Calculated properties

- Ag6Co in R-3: DFT (PBEsol) elastic constant C33 203.3 GPa, elastic constant C44 32.80 GPa, largest spin moment on one atom 1.760 μB, Poisson's ratio (Hill average) 0.360, longitudinal speed of sound in a polycrystal 4.113 km/s, transverse speed of sound in a polycrystal 1.923 km/s
- K2NiF4-type Ca2GeO4, ε_[110] = +0.5%, uniaxial: TPSS energy relative to the unstrained cell 0.128 meV/atom, uniaxial stress, positive in tension 1.015 GPa